Calculated properties

- wz-CoO(0001) with 5.7 bridging OH nm⁻², as a model of the native oxide on cobalt, tricarbonyl(trimethylenemethane)ruthenium adsorbed on a full inhibitor layer of aniline (bound by aniline + OH* → C6H6N* + H2O; 3.6 per nm²), less one molecule per cell,, 1.40 nm² supercell: r2SCAN+rVV10 shortest distance from the molecule's O to the surface's H 2.41 Å, precursor Ru height relative to the top of the undisturbed layer (highest heavy atom) 1.2 Å, net Bader charge of the adsorbed molecule -0.03 e
- GaN(0001) with θ(OH) = 0.75 and θ(H$_{2}$O) = 0.25 per top-layer Ga atom, tricarbonyl(trimethylenemethane)ruthenium adsorbed, 1.05 nm² supercell: r2SCAN+rVV10 (remark: the polar slab has an unscreened field; the slab has a lower form) shortest distance from the molecule's O to the surface's H 2.24 Å, net Bader charge of the adsorbed molecule 0.00 e
- amorphous Al$_{2}$O$_{3}$ with 7.2 OH per 100 Å² of surface, MoO2Cl2 adsorbed on a full inhibitor layer of (dimethylamino)dimethyl(3,3,3-trifluoropropyl)silane (bound by SiMe2(C2H4CF3)(NMe2) + H* → SiC5H10F3* + C2H7N; 1.8 per nm²), less one molecule per cell,, 1.11 nm² supercell: r2SCAN+rVV10 (remark: one patch of a glass that a learned potential made; the slab has a lower form) shortest distance from the molecule's O to the surface's H 1.79 Å, shortest distance from the molecule's Mo to the surface's O 2.11 Å, precursor Mo height relative to the top of the undisturbed layer (highest heavy atom) -1.6 Å, net Bader charge of the adsorbed molecule -0.16 e
- amorphous Ta$_{2}$O$_{5}$ with 4.7 OH per 100 Å² of surface, MoO2Cl2 adsorbed on a full inhibitor layer of acetylacetone (enol) (bound by Hacac + OH* → C5H7O2* + H2O; 3.1 per nm²), less one molecule per cell,, 1.27 nm² supercell: r2SCAN+rVV10 (remark: one patch of a glass that a learned potential made; the slab has a lower form) shortest distance from the molecule's O to the surface's H 1.71 Å, shortest distance from the molecule's Mo to the surface's O 2.36 Å, nearest-neighbor distance from the molecule's Mo to inhibitor O 2.02 Å, precursor Mo height relative to the top of the undisturbed layer (highest heavy atom) -2.1 Å, net Bader charge of the adsorbed molecule -0.23 e
- amorphous SiO$_{2}$ with 4.1 OH per 100 Å² of surface, Co(CO)3(NO) adsorbed, 1.45 nm² supercell: r2SCAN+rVV10 (remark: one patch of a glass that a learned potential made; the slab has a lower form) shortest distance from the molecule's O to the surface's H 1.90 Å, net Bader charge of the adsorbed molecule 0.01 e
- amorphous Si$_{3}$N$_{4}$ surface with 4.3 F atoms and 4.3 NH groups per nm², tricarbonyl(2,3-dimethylbutadiene)ruthenium adsorbed, 1.16 nm² supercell: r2SCAN+rVV10 (remark: one patch of a glass that a learned potential made; the slab has a lower form) shortest distance from the molecule's O to the surface's H 2.23 Å, net Bader charge of the adsorbed molecule 0.02 e